[LDA] Ba2CaOsO6 (space group Fm-3m), +2.25% biaxial strain in the (111) plane: magnetization M = 0.07 μ_B/atom
[r2SCAN+rVV10] orthorhombic Ge1 O2 Zn1 (space group Pnma, #62), on the lattice of SnGeO2: calculated Eg = 1.65 eV
[PET-OMat-S (machine-learned potential)] tetragonal intermetallic Fe₄CoPt₅ (space group P4/mmm, #123): volume = 13.0 A^3/atom
[r2SCAN] trigonal ordered Sc₀.₂₅In₀.₂₅Al₀.₅N (space group P3m1, #156): static dielectric constant = 10.6